1. Al3As2N (Cmc21): rMS-RPBEl computed band gap 1.8 eV
2. InGa7Se6S2 (P3m1), -1% uniaxial strain along [11-20]: HSE06+D3(BJ) computed band gap 1.8 eV
3. silicon(IV) fluoride (No. 217): DD-r2SCANH computed band gap 15.4 eV
4. ordered Mg<sub>0.5</sub>Zn<sub>0.5</sub>Ga<sub>3</sub> (No. 123): HSE06 hybrid DFT computed band gap 0.0 eV
5. Be<sub>2</sub>Zn<sub>2</sub>TeSe<sub>3</sub> (No. 6), +1% (100) biaxial strain: r2SCAN meta-GGA computed band gap 1.9 eV
6. W<sub>3</sub>SiGe<sub>5</sub> (No. 5), [001]–[010] shear strain: +1.8%: r2SCAN+D3(BJ) computed band gap 0.0 eV
7. Hf<sub>3</sub>ZrCN<sub>3</sub> (No. 71): HSE06 hybrid DFT computed band gap 0.0 eV
8. cesium bisulfide (No. 160): HSEsol computed band gap 4.1 eV
9. caesium cyanide (No. 59): TM computed band gap 4.8 eV
10. InTaO4 (Cmmm): PBEsol0 computed band gap 4.8 eV
11. CuCdI3 (C2/m): N12-SX computed band gap 2.3 eV
12. ordered Ta<sub>0.5</sub>Nb<sub>0.5</sub>Mo<sub>4</sub> (No. 65), +1% (001) biaxial strain: r2SCAN meta-GGA computed band gap 0.0 eV